- Al1 Ga3 Sb4 [P-43m]: PET-MAD-S 1.6 (machine-learned potential) volume 29.1 Å³/atom
- As1 Ga1 In1 P1 [R3m], (11-20)-oriented surface, 4.1 Å slab: HSE06 calculated band gap 2.43 eV
- As1 I1 Mg2 [R3m], (11-20)-oriented surface, 6.6 Å slab: PBE (remark: doubtful: the cell's symmetry or starting geometry may have kept it from a lower structure) calculated smallest direct gap 1.374 eV
- Hf1 N8 Ti6 Zr1 [Amm2]: SevenNet-0 (machine-learned potential) shear modulus (Hill average) 124.1 GPa, Young's modulus (Hill average) 323.3 GPa, highest zone-centre vibration of the computed cell 605.7 cm⁻¹, energy of mixing from ZrTi3N4 and HfTi3N4 in the Cmmm structure -0.648 meV/atom, Poisson's ratio (Hill average) 0.303, longitudinal speed of sound in a polycrystal 8.061 km/s
- Bi2 S1 Sb2 Te5 [Cm], neutral tellurium vacancy (site 1 of 5), supercell of 30 atoms: HSE06@PBE calculated widest gap near the Fermi level 0.469 eV, calculated gap between filled and empty levels 0.469 eV
- TaSi4C5 [R3m], B substituting for C (site 5 of 5), 20% B: PBEsol density of states within about 0.4 eV of the Fermi level 0.282 states/eV per atom
- N3 Ti2 V1 [I4/mmm], (001)-oriented surface, 18.8 Å slab: r²SCAN+rVV10 (remark: doubtful: it includes the strain energy of another functional's geometry) surface energy 1.49 J/m2
- Ca1 H4 Rb2, (001) thin film, approximately 15 Å thick: PBEsol lattice constant a 4.439 Å, height between the outermost atoms 11.87 Å
- Ge2 Ir1 Ni1 Pd2 [P-4m2], (001)-oriented surface, 6.4 Å slab: PBE work function 4.62 eV
- As1 Ga3 In1 Sb3 [Amm2], neutral antimony vacancy (next to 2 Ga and 2 In), supercell of 32 atoms: r2SCAN calculated gap between filled and empty levels 0.000 eV
- Al2 As1 P1 [P3m1], neutral phosphorus-on-aluminum antisite (site 3 of 6), vs. pure elements, 48 atoms/cell: MACE-MPA-0 (machine-learned potential) formation energy 1.95 eV
- Sc4InN5 [R-3m], Ca substituting for Sc (site 2 of 2), 25% Ca: LDA calculated widest gap near the Fermi level 0.776 eV, calculated gap between filled and empty levels 0.000 eV